Computed values

Formula; System; Method; Remark; Result
Ru(0001) with 0.25 ML of O in hcp hollows, (2×2); "band of the C-C stretch of CH bonded to two C and Ru (mixed with the bend of CH bonded to two C and Ru; the 2nd highest in wavenumber of 4 such; 2 modes per cell) at the reacting site after the step RuCp2 → Ru(C5H5)* + C5H5*, 1.0 nm² supercell"; r²SCAN+rVV10; "such values missed their lab check in r2SCAN+rVV10; the product may have lower forms"; "ω_harm (intensity-weighted mean) 1318 cm⁻¹; harmonic frequency with H replaced by D 1267 cm⁻¹"
splitting of surface-bound SiH2Cl2 into adsorbed SiH2Cl and one chlorine adatom on the silicon-terminated (10-12) face of TaSi2 precovered with 6.5 iodine atoms per square nanometer; 1.53 nm² surface supercell; harmonic transition-state theory on optB88-vdW//rev-vdW-DF2; "the same calculation in rev-vdW-DF2 missed its lab check on clean surfaces' barriers; the layer rearranges into a higher form than its reference, and a lower one may exist; the search may have missed a lower arrangement of the layer"; log10(reaction probability per collision from the gas) at 300 °C, site blocking by the layer ignored -19.4
Si4O5N2-covered Si(001); "added P atom (bonded to 3 Si at 2.24 to 2.26 Å; 0.9 Å into the Si from the interface) at a Si dangling bond (backed by three Si, a centre of the Pb family) with P in place of the Si (charge 0; 0.9 Å into the Si from the interface) in a stack"; HSE06 ΔSCF; "atoms' shifts narrowly missed their lab check; one small model of the interface"; P 2p3/2 peak position in binding energy (zero at the Si VBM, one-point experimental calibration) 128.22 eV
a-InGaO (In:Ga = 1:2); "13 O atoms (those within 4 Å of the defect) at interstitial H (charge -1; as H on metal; nearest metals Ga at 1.7 Å, In at 1.9 Å, Ga at 3.1 Å, Ga at 3.2 Å and In at 3.2 Å)"; r2SCAN; "not checked against measurements; a learned potential made the glass; usually not the lowest form at this charge; includes a lasting rearrangement of the glass; without the cell's charged background, about 0.2 eV higher per unit of positive charge"; mean initial-state ΔEB(O 1s) relative to the same atoms with no defect -0.03 eV
a single Zn adatom on monolayer MoSe2; -; PBEsol; the same calculation in r2SCAN+rVV10 missed its lab check on metal adatoms; adatom adsorption energy, E_ads = E(slab+atom) − E(slab) − E(atom) -0.176 eV
O_i in a-Ga-Zn-O (Ga:Zn = 2:1); at a site where it rests at charge 0 as a peroxide ion, with O bonded to Ga at 1.96 Å, Zn at 2.02 Å, and O bonded to Zn at 1.98 Å, Ga at 1.98 Å, Fermi level at the conduction band minimum, against ½O2; HISS; "a learned potential made the glass; not checked against measurements, and a related check on crystals missed; a single hole may be bound too weakly; one site in one model; includes a lasting rearrangement of the glass"; charged-state formation energy (q = -1) -0.19 eV
cubic In2O3; Pd_In, 6-fold O-coordinated In site, mean distance 2.18 Å, total magnetic moment 0 μB for q = +1 and 1 μB for q = 0; HSE06 + one-dimensional multiphonon theory; "the host also self-traps holes; such values missed their lab check badly, and real capture can be far faster"; "hole-capture cross section of the 0 charge state at 300 K, direct multiphonon process 7.3e-19 cm²; hole-capture cross section of the 0 charge state at 150 K, direct multiphonon process 1.7e-19 cm²; hole-capture cross section of the 0 charge state at 450 K, direct multiphonon process 2.8e-18 cm²; hole capture coefficient Cp at 300 K by direct multiphonon capture, initial charge state 0 3.8e-12 cm³/s; apparent activation energy Eσ for hole capture at charge 0, from the cross-section near 300 K 0.08 eV"
cubic GaAs; Ga_As-Si_As, charge +1, spin 1, about Cs symmetry, nucleus: Ga with 3 Ga at 2.55 to 2.59 Å, part of the defect and with the most spin; DD-PBE0 on HSE06 geometries; "the ground state is unsure; the isotropic part lacks core polarization"; "A_iso(⁶⁹Ga) -97.3 MHz; ⁶⁹Ga anisotropic hyperfine parameter b (A∥ = a + 2b) -35.8 MHz"
monoclinic ZrO2; Bi_Zr, charge 0, spin 1/2, about C1 symmetry, nucleus: Zr with 7 O at 2.05 to 2.28 Å, 3.95 Å from the atom with the most spin; HSE06; this charge is never the stable one; "⁹¹Zr quadrupole coupling constant CQ -23.5 MHz; quadrupole asymmetry parameter 0.40; Voronoi spin population of the atom 0.006 electrons; integrated s spin density inside the atomic PAW sphere 0.001 electrons; net p-electron spin within the atom's projector augmented-wave sphere 0.001 electrons; d-projected spin magnetization within the atom's PAW sphere 0.005 electrons"
an O dangling bond (backed by two Al) with added H near the interface of amorphous Al2O3 on monolayer WSe2; 1.3 Å into the amorphous Al2O3 from interface 1; HISS; "one site in one model; the defect moves or rebonds away from this site; a lower structure may be missing; not checked against measurements"; "binding energy of H relative to the free atom (positive = bound), Fermi energy at the valence band edge of monolayer WSe2 3.80 eV; Eb relative to an isolated H atom (positive if bound), EF at midgap of monolayer WSe2 2.89 eV; binding energy (positive if bound) relative to a free H atom, Fermi level at the CBM of monolayer WSe2 1.98 eV"
gaseous CHClBrI; name: bromochloroiodomethane; G0W0@ωB97X-D3(BJ)//ωB97X-D3(BJ); -; "BE of occupied level 7 (levels counted from the highest, degeneracies grouped) 15.1 eV; BE of occupied level 8 (levels counted from the highest, degeneracies grouped) 16.3 eV"
bare wurtzite ZnO(10-10); reaction Zr(NMe2)4 → Zr(NMe2)3* + NMe2* (dissociative adsorption), 1.34 nm² cell; rev-vdW-DF2//r²SCAN+rVV10; not checked against measurements; "adsorption energy before reaction (negative if bound) -3.49 eV; E_rxn (product vs. separated reactants) -3.41 eV; reaction energy ΔE, separated reactants → product, at the most favorable site found -3.89 eV"